* FeZnAsCl in Cm, +2.4% biaxial strain in the (001) plane: PBE+D3(BJ) (remark: doubtful) mean density of states in a window of roughly ±0.4 eV centred on E$_F$ 0.733 states/eV per atom
* O$_6$Si$_2$Sn in C222, No. 21, at 12 GPa: SevenNet-0+D3(BJ) (machine-learned potential) atomic volume 10.7 Å^3/atom